Relaxed structures from a DFT study of the reaction PtF4* → PtF3* + F* on Si-terminated PtSi(011) (axes b < a < c) precovered with 12.7 Pt per nm²

They can include metastable forms and reference structures, such as a clean host or a free molecule. Learned potentials proposed many of the starting structures, and made any amorphous part.

A slab (Pt68Si48), relaxed in rev-vdW-DF2 with the first 48 atoms held:
116
Lattice="13.2958 0 0 -5.9615 11.8844 0 0 0 27.5" pbc="T T F"
Si 6.135 1.099 6
Si 12.101 1.52 6
Si 1.321 4.07 6
Si 7.286 4.491 6
Si -3.494 7.041 6
Si 2.472 7.462 6
Si 4.988 10.012 6
Si -2.342 10.433 6
Pt 3.877 0.831 6.859
Pt 8.06 2.352 6.859
Pt -0.938 3.802 6.859
Pt 3.245 5.323 6.859
Pt 7.544 6.773 6.859
Pt -1.569 8.294 6.859
Pt 2.729 9.744 6.859
Pt 6.912 11.265 6.859
Pt 10.164 0.376 7.21
Pt 1.167 1.826 7.21
Pt 5.35 3.347 7.21
Pt 9.648 4.797 7.21
Pt 0.535 6.318 7.21
Pt 4.834 7.768 7.21
Pt -4.279 9.289 7.21
Pt 0.019 10.739 7.21
Si 7.906 0.108 8.069
Si 10.422 2.658 8.069
Si 3.091 3.079 8.069
Si 5.607 5.629 8.069
Si -1.723 6.051 8.069
Si 0.793 8.601 8.069
Si 6.758 9.022 8.069
Si -4.021 11.572 8.069
Si 4.608 0.151 9.099
Si 7.124 2.701 9.099
Si -0.206 3.122 9.099
Si 2.31 5.672 9.099
Si 8.275 6.093 9.099
Si -2.505 8.643 9.099
Si 3.461 9.065 9.099
Si 5.977 11.615 9.099
Pt 0.567 0.984 9.958
Pt 4.866 2.433 9.958
Pt 9.049 3.955 9.958
Pt 0.051 5.405 9.958
Pt 4.234 6.926 9.958
Pt 8.533 8.376 9.958
Pt -0.58 9.897 9.958
Pt 3.719 11.347 9.958
Pt 11.158 1.976 10.232
Pt 2.154 3.436 10.247
Pt 6.348 4.95 10.223
Pt 1.532 7.919 10.228
Pt 5.821 9.381 10.241
Pt -3.281 10.89 10.221
Pt 6.974 0.465 10.253
Pt -2.656 6.406 10.252
Si 2.92 1.278 11.139
Si 6.588 7.223 11.14
Si 8.862 1.715 11.204
Si -1.897 4.244 11.155
Si 4.046 4.687 11.191
Si -0.766 7.655 11.198
Si 1.769 10.188 11.155
Si 7.714 10.627 11.191
Si -0.401 1.241 12.332
Si 5.594 1.627 12.261
Si 0.767 4.596 12.263
Si 3.272 7.182 12.347
Si 9.245 7.567 12.274
Si 4.417 10.544 12.266
Si 8.096 4.209 12.354
Si -1.534 10.143 12.351
Pt 10.481 0.938 12.831
Pt 1.602 2.426 12.843
Pt 5.677 3.916 12.806
Pt 0.856 6.882 12.822
Pt 5.271 8.384 12.83
Pt -3.949 9.86 12.807
Pt 10.1 5.4 12.856
Pt 0.463 11.341 12.856
Pt 3.658 0.425 13.208
Pt -1.152 3.384 13.231
Pt 7.307 6.365 13.217
Pt 2.497 9.326 13.233
Pt 3.056 5.036 13.345
Pt -1.764 7.997 13.344
Pt 6.728 10.989 13.344
Pt 7.871 2.066 13.352
Si 9.504 0.492 14.931
Si 4.651 3.472 14.869
Si -0.17 6.448 14.897
Si 8.316 9.47 14.88
Pt 0.093 1.552 15.001
Pt 8.513 4.545 14.964
Pt 3.773 7.469 14.967
Pt -1.106 10.466 14.955
Si 2.349 0.858 15.274
Si 10.781 3.882 15.286
Si 6.033 6.74 15.33
Si 1.156 9.789 15.32
Pt 6.046 9.15 15.517
Pt 7.215 0.305 15.572
Pt 4.622 1.253 15.642
Pt 2.383 3.258 15.555
Pt -2.442 6.277 15.589
Pt 8.299 7.238 15.619
Pt -0.233 4.218 15.664
Pt 3.449 10.132 15.654
Pt 1.867 5.952 15.906
Pt 5.58 11.83 15.914
Pt 6.638 3.052 16.009
Pt -3.009 9.055 16.066
Pt 9.361 2.334 16.269
Pt 4.609 5.235 16.315
Pt -0.29 8.255 16.281
Pt -4.945 11.216 16.348
